1. (100)-oriented tetragonal Sc-Mo compound Sc3Mo4 surface [#139], 7.9 Å film: DFT (r2SCAN) near-Fermi-level density of states (DOS, window half-width ≈ 0.2 eV) 1.375 states/eV per atom
2. (001)-oriented tetragonal Fe-Co-Ni compound FeCo4Ni4 surface [#139], 6.9 Å film: DFT (r2SCAN) E_vac − E_F 4.64 eV
3. tetragonal Ba-Au-Ga-Al compound Ba2AuGa3Al4 [#115], strontium dopant on a barium site, 1 in 8: DFT (r2SCAN) substitution energy E_sub 0.00 eV
4. tetragonal Ga2SiTe [#122]: DFT (r2SCAN) volumetric mass density 4.749 g/cm3, average nearest-neighbor distance 2.485 Å, cell length a 5.908 Å, lattice parameter c 11.83 Å, Si–neighbour distance averaged over the 4 closest atoms 2.400 Å
5. Mg4PdBi, (001) film, about 10 Å thick (on the ordered crystal's own axes), with In for the outermost Mg: HISS+SOC computed band gap 0.00 eV
6. (110)-oriented half-Heusler RuHfSb surface, 13.2 Å film: r²SCAN+SOC near-Fermi-level density of states (DOS, window half-width ≈ 0.2 eV) 0.894 states/eV per atom
7. hexagonal Mo3WS4Te4 [#187], neutral antisite sulfur on the tellurium sublattice (site 2 of 2), 48-atom cell, from the pure elements: r²SCAN+rVV10 energy of formation -1.46 eV
8. Ti3Nb3Si4 [Amm2], Hf substituting for Ti (6-fold site), 1 in 9: HSEsol near-Fermi-level density of states (DOS, window half-width ≈ 0.4 eV) 0.259 states/eV per atom
9. PtGe2 [Pnnm], Zn substituting for Pt, 1 in 8: hybrid DFT (HSE06) near-Fermi-level density of states (DOS, window half-width ≈ 0.4 eV) 0.243 states/eV per atom
10. (001)-oriented HT-PtTiGe surface, 15.0 Å film: BEEF-vdW near-Fermi-level density of states (DOS, window half-width ≈ 0.2 eV) 0.622 states/eV per atom
11. Ta2Co3Au2 [R-3m], (0001) surface, 6.6 Å film: BEEF-vdW net spin moment 0.26 Bohr magnetons per atom
12. monoclinic InGaN2 (indium gallium nitride) [#6], zinc dopant on a gallium site (site 2 of 3), 1 in 6: r²SCANh (remark: doubtful) cell spin magnetic moment 0.250 μB, highest spin moment of any atom 0.079 μB